First-principles data

- trigonal In2NP in P3m1: PBE volume 20.9 Å³ per atom
- Sn3SeO6 in P-1, -0.8% biaxial strain in the (001) plane: rev-vdW-DF2 volume 16.3 Å³ per atom
- rhombohedral CdSnF6 in R-3: PBE lowest optical phonon at the zone centre (negative if imaginary) 76.04 cm⁻¹, mean electronic relative permittivity 2.244, long-wavelength refractive index (mean over directions) 1.498, birefringence (extraordinary less ordinary index) 0.013
- trigonal HfZrN2 in P-3m1, P-3m1 order with 38% unlike pairs: PBE volume 11.9 Å³ per atom
- beta-Sn3N4, +3% biaxial strain in the (0001) plane, other dimensions held: PBEsol (remark: without LO-TO splitting) highest zone-center phonon frequency 697 cm⁻¹
- orthorhombic Na2SiO3 in Cmc21: revPBE (remark: doubtful) hole mass (harmonic mean over directions) 3.330 m_e
- monoclinic SnMoS4 in Cm: PBE+D3(BJ) volume 19.5 Å³ per atom
- orthorhombic Li2SrCdSb2 in Pmc21: PBEsol density 5.010 g/cm³, mean distance to the nearest neighbour 2.901 Å, lattice constant a 4.604 Å, lattice constant b 8.321 Å, lattice constant c 7.917 Å, mean distance from the Li site to its first shell of neighbours 3.396 Å
- monoclinic La2ScAlO6 in P21/c: MACE-MPA-0 (machine-learned potential) shear modulus (Hill average) 90.83 GPa, Young's modulus (Hill average) 231.8 GPa
- La2PbSnO6 in R-3: rSCAN volume 15.9 Å³ per atom
- triclinic In2Al2SbPAs2 in P1, P1 order with 67% unlike pairs: LDA hole mass (harmonic mean over directions) 0.391 m_e
- MgIrAs2 in R3m: LDA theoretical band gap 0.00 eV
- hexagonal SmRu3Si2 in P6/mmm: MACE-MPA-0 (machine-learned potential) volume 16.6 Å³ per atom
- trigonal PbReSe4 in P3m1, at 0.5 GPa: LDA (VWN) density of states within about 0.2 eV of the Fermi level 0.845 states/eV per atom, spin polarisation near the Fermi level 8.62 %, largest spin moment on one atom 0.461 μB
- hexagonal ZrBeSi in P63/mmc, +1.5% biaxial strain in the (10-10) plane, other dimensions held: HSE06 theoretical band gap 0.00 eV
- hexagonal Nb4C2PS in P-6m2: LDA density of states within about 0.2 eV of the Fermi level 0.429 states/eV per atom
- rhombohedral AlB5N6 in R32, -2% biaxial strain in the (0001) plane: PBE0@PBE theoretical smallest direct gap 6.081 eV
- tetragonal Fe2Co2Au3 in I4mm: PBE formation energy 0.12 eV per atom
- rhombohedral MgAg4Cd2Sn in R-3m: PBE density of states within about 0.2 eV of the Fermi level 0.271 states/eV per atom
- hexagonal WCu5 in P6322, at 6 GPa: WC volume 12.0 Å³ per atom
- PbSi5C5Sn in P3m1: SevenNet-l3i5 (machine-learned potential) elastic constant C44 27.26 GPa, Poisson's ratio (Hill average) 0.306, longitudinal speed of sound in a polycrystal 6.060 km/s, transverse speed of sound in a polycrystal 3.202 km/s, elastic Debye temperature 444.9 K
- InGa3Al2P6 in Cm: HSE06@PBE theoretical band gap 2.18 eV
- trigonal SiSSe in P3m1: LDA formation energy -0.65 eV per atom
- rhombohedral SnGe4STe4 in R3m: LDA (remark: doubtful: it includes the strain energy of another functional's geometry) formation energy -0.19 eV per atom
- cubic InBSeF4 in F-43m: PBE lattice constant a 7.405 Å, density 4.589 g/cm³, mean distance to the nearest neighbour 1.885 Å
- tetragonal YHF2 in P4/mmm: PBE formation energy -2.85 eV per atom
- monoclinic Ga4P2AsSb in Cm: PBEsol volume 22.6 Å³ per atom
- In3Ga2AlP6 in P3m1: PBEsol volume 22.7 Å³ per atom
- monoclinic Hg2ZnTe3 in C2: PBE (remark: doubtful) mean electronic relative permittivity 12.94, long-wavelength refractive index (mean over directions) 3.597
- trigonal Na3AsP2H18 in P-3m1: revPBE+D3 volume 8.6 Å³ per atom
- trigonal InScAl2N4 in P3m1: revPBE hole mass (harmonic mean over directions) 0.741 m_e
- tetragonal SnSc2Te4 in I-4m2: r²SCAN hole mass (harmonic mean over directions) 0.444 m_e